DFT results

amorphous SiO2 with 4.1 OH groups/nm², Cl atom (bonded to Ta; Cl-Ta 2.33 Å; one of 4 alike) of intact adsorbed TaCl5, 0.69 nm⁻² coverage / HSE06 ΔSCF on r²SCAN+rVV10 geometries (remark: its lab check passed, but had no case like this; one small patch, and a learned potential made the glass; the surface is metastable, as it has a lower form) / Cl 2p3/2 XPS peak position on a binding-energy scale zeroed at the adsorbate-free surface's vacuum level and calibrated with one measured line 204.55 eV
clean (0001) surface of ruthenium, Cl atom (bonded to 3 Ru of the surface) of reacted AlMe2Cl (split into CH3Al (on Ru), CH3 (on Ru) and Cl (on Ru)), 0.99 nm⁻² coverage / RPBE ΔSCF on r²SCAN+rVV10 geometries (remark: its lab check passed, but had no case like this; other products may be lower) / binding energy of the Cl 2p3/2 photoemission line (zero at the Fermi level, calibrated using one measured line) 198.96 eV